- clean (100) facet of TiC, ordered monolayer of the carboxylic acid C9H18O2 (R-COOH → RCOO* + ½ H2, R = octyl), 5.36 molecules per square nanometre, with 1 in the computational cell: rev-vdW-DF2 (remark: this kind of calculation missed its lab check) monolayer thickness (from the uncoated surface's top atom to the molecules', not counting H) 12.0 Å
- hexagonal cobalt (Co) (space group P6₃/mmc, No. 194), suspended (0001)-oriented film, 1.19 nm in thickness,, 6 atomic layers thick, top surface covered by an ordered chlorine overlayer at 9.6 atoms nm⁻², T = 300 K, current ∥ [11-20]: RPBE on rescaled PBEsol geometries (remark: not checked against measurements; the adsorbed atoms are so close that they probably repel and overlap) ballistic conductance per width 13.7 G₀/nm, ballistic conductance per cross-sectional area 0.873 ×10¹⁵ S/m², ratio to the bulk's ballistic conductance per area 0.819, ratio to the bulk's conductivity (at the same constant relaxation time) 0.732, share of the ballistic conductance in the majority spin channel 44 %